According to DFT (r2SCAN), a neutral Nb antisite on the Mo site (next to 6 As) in niobium molybdenum arsenide (NbMo$_3$As$_6$) (Cm, no. 8) (calculated in a cell of 30 atoms) has a density of states within about 0.4 eV of the Fermi level of 0.413 states/eV per atom.